DFT results

## a-InGaZnO4 (low density, 5.24 g/cc), In atom (bonded to 4 O; to 5 O without the defect; 3.75 Å from the defect) at interstitial H (charge -1; as a hydroxyl; nearest metals Ga at 2.4 Å, Zn at 2.5 Å, Ga at 3.1 Å, Ga at 3.6 Å and Zn at 3.6 Å)
HSE06 on r²SCAN geometries results
remark: such values missed their lab check, which had only other elements; a learned potential made the glass; it may ionize in a larger cell; metals trap two of the electrons, and in HSE06 such forms are almost never as stable as charge +1; includes a lasting rearrangement of the glass
quadrupole coupling constant C_Q of ¹¹⁵In: -283 MHz